Task: estimate the r2SCAN+rVV10 result for tetragonal CdSiAs2(110)/cubic CuBr(110).
Answer: W_sep 0.76 J/m2, distance between the closest film and substrate atoms 2.28 angstrom and dipole at the interface -0.20 eV

Q: What does r2SCAN+rVV10 give for a Mo(110)/V-terminated V2AlC(0001) stack (remark: this method failed its lab check)?
A: The W_sep is 6.12 J/m2, the Wad (capped at 2γ_metal) is 6.12 J/m2 and the contact angle is 35 degrees.

Task: estimate the r2SCAN+rVV10 result for Os(0001) on ZrSi(111) (FeB structure).
Answer: W_sep 4.25 J/m2, Wad (capped at 2γ_metal) 4.25 J/m2, contact angle 80 degrees and metal–substrate distance 1.64 angstrom

Q: What does r2SCAN+rVV10 give for Pnma Ni2Ge(001) on P-3m1 TiSe2(0001)?
A: The W_sep is 1.49 J/m2, the shortest nearest-neighbor distance across the interface is 2.21 angstrom and the contact potential difference is -0.71 eV.

Q: What does r2SCAN+rVV10 give for antiperovskite Ti3AlN(100)/zircon-type ZrSiO4(110) (remark: this method failed a lab check: work of separation)?
A: The W_sep is 1.54 J/m2.

Q: What does r2SCAN+rVV10 give for cubic Mo3Si(110)/ε-Cu15Si4(110)?
A: The W_sep is 4.56 J/m2, the shortest nearest-neighbor distance across the interface is 2.48 angstrom and the contact potential difference is -0.53 eV.

Task: estimate the r2SCAN+rVV10 result for a NiAl(110)/La2SiO5(−101) stack (remark: this method failed its lab check).
Answer: W_sep 1.27 J/m2, Wad (capped at 2γ_metal) 1.27 J/m2 and contact angle 111 degrees

Task: estimate the r2SCAN+rVV10 result for cubic MgAg(100)/cubic ZrB12(100).
Answer: W_sep 2.46 J/m2, shortest nearest-neighbor distance across the interface 2.17 angstrom and contact potential difference -1.39 eV

Task: estimate the r2SCAN+rVV10 result for δ-Ni2Si(101)/trigonal CaMg2N2(10-11) (remark: this method failed a lab check: work of separation).
Answer: W_sep 1.78 J/m2

Q: What does r2SCAN+rVV10 give for monoclinic TaAs2(20-1)/layered antiperovskite Na4OI2(001) (remark: this method failed a lab check: work of separation)?
A: The W_sep is 0.27 J/m2.

Task: estimate the r2SCAN+rVV10 result for tetragonal SnO(001)/orthorhombic Zn2SnO4(001) [spinel (100)].
Answer: W_sep 0.56 J/m2, shortest nearest-neighbor distance across the interface 2.63 angstrom and interfacial dipole energy -0.57 eV

Q: What does r2SCAN+rVV10 give for tetragonal Nb4N5(100)/tetragonal InGaSb2(001) [zincblende (100)] (remark: this method failed a lab check: work of separation)?
A: The W_sep is 1.30 J/m2.

Task: estimate the r2SCAN+rVV10 result for Pm-3n Nb3Pt(100) on P6/mmm YB2(10-11).
Answer: W_sep 3.50 J/m2, shortest nearest-neighbor distance across the interface 2.11 angstrom and contact potential difference 1.13 eV

Task: estimate the r2SCAN+rVV10 result for Cd(0001) on Ta2C(01−12) (anti-CdI2 structure).
Answer: W_sep 2.61 J/m2, Wad (capped at 2γ_metal) 0.92 J/m2, contact angle 0 degrees and metal–substrate distance 2.06 angstrom

Task: estimate the r2SCAN+rVV10 result for a Cd(0001)/SrHfO3(001) stack (remark: this method failed a lab check: a work of adhesion's change between two substrates).
Answer: W_sep 0.66 J/m2, Wad (capped at 2γ_metal) 0.66 J/m2 and contact angle 64 degrees

Q: What does r2SCAN+rVV10 give for a Li(110)/ZrC(001) stack?
A: The W_sep is 1.60 J/m2, the Wad (capped at 2γ_metal) is 1.10 J/m2, the contact angle is 0 degrees and the metal–substrate distance is 1.94 angstrom.